Computed values

Calculations on the (001) facet of RuSeTe (space group P2$_{1}$/c) (slab thickness = 12.3 Å) with HSE06 yield a calculated smallest direct gap of 1.506 eV. In the lab, bulk Rh2O3 (III, Pbca) shows a band gap of 1.2 eV. With r2SCAN, we obtain for the (100) facet of Rh$_{2}$O$_{3}$(II) (slab thickness = 14.5 Å) a calculated smallest direct gap of 0.831 eV. With HSEsol, we obtain for the (010) surface of MgHgZnTe3 (space group Cm) (8.9 Å film) a calculated smallest direct gap of 2.267 eV. With HSE06, we obtain for the (001) facet of CsO$_{4}$Br (space group I4$_{1}$/amd) (slab thickness = 14.8 Å) a calculated smallest direct gap of 5.899 eV. Calculations on ordered Hf$_{0.5}$Ti$_{0.5}$SiO$_{4}$ (space group Immm) with HSE06 yield a calculated smallest direct gap of 3.098 eV. Calculations on NaCd$_{2}$InS$_{4}$ (space group I-42m) with HISS yield a calculated smallest direct gap of 2.995 eV and a hole mass (harmonic mean over directions) of 0.581 m_e. Calculations on the (110) surface of InGaNAs (space group Pmc21) (9.9 Å film) with HISS+SOC yield a calculated smallest direct gap of 1.756 eV. Calculations on the (001) facet of ScSe$_{2}$ (space group C2/m) (slab thickness = 20.9 Å) with PBEsol yield a calculated smallest direct gap of 0.855 eV. With HSEsol, we obtain for the (101) facet of BaSr$_{2}$Sc$_{2}$O$_{6}$ (space group I4/mmm) (slab thickness = 12.0 Å) a calculated smallest direct gap of 3.898 eV. With HSE06, we obtain for the (100) surface of Sr2MgBi2 (space group Cmc21) (4.9 Å film) a calculated smallest direct gap of 0.826 eV. With HSE06, we obtain for the (11-20) surface of RbLiHgF6 (space group P312) (10.8 Å film) a calculated smallest direct gap of 0.875 eV. Calculations on ordered In$_{0.25}$Ga$_{0.75}$Se$_{0.875}$S$_{0.125}$ (space group Cm) with HISS yield a calculated smallest direct gap of 2.120 eV. Calculations on the (100) facet of Sc$_{3}$AuO$_{6}$ (space group P-1) (slab thickness = 6.4 Å) with HSE06 yield a calculated smallest direct gap of 3.951 eV. Calculations on SnSe$_{5}$ (space group C2/m) with r²SCAN+D3(BJ) yield a calculated smallest direct gap of 0.985 eV. Calculations on the (11-20) facet of LiLuTe$_{2}$ (space group R-3m) (slab thickness = 6.3 Å) with HISS+SOC yield a calculated smallest direct gap of 1.668 eV. With PBEsol, we obtain for RaAg2SiSe4 (space group I222) a calculated smallest direct gap of 0.616 eV. Calculations on Sr$_{2}$AlBiO$_{6}$ (space group I4/m) with r²SCAN+rVV10 yield a calculated smallest direct gap of 1.468 eV. With r²SCAN+D3(BJ)-ATM, we obtain for the (11-20) surface of KLuO2 (space group R-3m) (8.4 Å film) a calculated smallest direct gap of 2.483 eV. With HISS, we obtain for ordered Sn$_{0.4}$Ge$_{0.6}$Se$_{0.2}$Te$_{0.8}$ (space group R3m) a calculated smallest direct gap of 0.927 eV. Calculations on ordered SnSe$_{1.5}$Te$_{0.5}$ (space group Pmn2$_{1}$) with HSE06+D3(BJ) yield a calculated smallest direct gap of 0.253 eV. Calculations on the (0001) facet of hexagonal LaH$_{3}$O$_{3}$ (space group P6$_{3}$/m) (slab thickness = 5.7 Å) with evGW0@r²SCAN (remark: doubtful) yield a calculated smallest direct gap of 7.320 eV. With PBEsol, we obtain for the (11-20) surface of HgAs2 (space group P-3m1) (9.2 Å film) a calculated smallest direct gap of 0.596 eV. Calculations on a two-dimensional (2D) nanosheet of MoNCl$_{3}$ (space group P-1) (2L) with HISS yield a calculated smallest direct gap of 3.273 eV. With HSE06, we obtain for the (11-20) facet of SrAuAs (space group P6$_{3}$/mmc) (slab thickness = 8.9 Å) a calculated smallest direct gap of 0.919 eV. Calculations on the (010) surface of BaWN3 (space group C2/m) (3.9 Å film) with TASK yield a calculated smallest direct gap of 1.462 eV. Calculations on the (010) facet of SrCF (space group C2/m) (slab thickness = 10.2 Å) with PBEsol yield a calculated smallest direct gap of 3.251 eV. Calculations on the (100) facet of ordered In$_{0.8}$Ga$_{0.2}$As$_{0.8}$Sb$_{0.2}$ (space group Imm2) (slab thickness = 8.6 Å) with r²SCAN+D3(BJ) yield a calculated smallest direct gap of 0.894 eV. Calculations on the (010) facet of Ag$_{2}$Te$_{2}$S (space group C2/m) (slab thickness = 4.2 Å) with HSE06 yield a calculated smallest direct gap of 0.344 eV. Calculations on a two-dimensional (2D) nanosheet of MgSnGe$_{2}$O$_{6}$ (space group R3) (1 layer thick) with vdW-DF2 yield a calculated smallest direct gap of 3.358 eV. With HISS, we obtain for the (110) facet of Sr$_{3}$BeN$_{2}$O (space group P4/mmm) (slab thickness = 5.3 Å) a calculated smallest direct gap of 2.054 eV. With HSEsol, we obtain for the (100) facet of Hg$_{2}$ZnSTe$_{2}$ (space group I-4m2) (slab thickness = 8.7 Å) a calculated smallest direct gap of 1.275 eV. With PBEsol, we obtain for the (100) surface of NaAgF2 (space group C2/m) (13.6 Å film) a calculated smallest direct gap of 2.204 eV.